Computed values

compound & space group & system & theory & remark & result \\
\hline
4H-SiC & P63mc & Sc on Si's site next to a vacancy of C, 4H polytype, charge 0, spin 1/2, on the hexagonal site of C and the quasi-cubic site of Si, about Cs symmetry, nucleus: Si with 3 C at 1.86 to 1.88 Å, with the most spin & hybrid DFT (HSE06) & - & N↑ − N↓ in the atom's Voronoi cell 0.328 electrons; integrated s spin density inside the atomic PAW sphere 0.026 electrons; site-projected net spin of p character (PAW sphere) 0.125 electrons; d-orbital spin population in the atom's PAW sphere 0.006 electrons \\
amorphous In-Ga oxide (In:Ga = 1:2) & - & O atom (bonded to 1 In and 2 Ga; 3.65 Å from the defect) at an O vacancy (charge +2; the missing O was bonded to 2 In and 1 Ga; nearest metals Ga at 2.0 Å, In at 2.1 Å, In at 2.5 Å, In at 3.0 Å and In at 3.2 Å) & HSE06 on r2SCAN geometries & such values missed their lab check; a learned potential made the glass & C_Q (e²qQ/h) of ¹⁷O 7.06 MHz \\